Simulation summary

We ran OFR2 on CsRb2Au3Sb2 (R-3m, #166) (remark: doubtful) and found that its electron effective mass m* is 0.34 m_0. We ran PBEsol on Mg4HgS4Te (Cm, #8) and found that its electron effective mass m* is 0.20 m_0. We ran HISS on Co2RuSi2 (R3m, #160) and found that its electronic DOS in a window of about ±0.2 eV centered on the Fermi energy is 0.247 states/eV per atom, its spin polarization around the Fermi energy is -23.71 % and its highest spin moment of any atom is 1.480 μ_B. When chalcopyrite cadmium silicon diarsenide is calculated with PBEsol, the cell volume per atom is 23.8 Å^3/atom.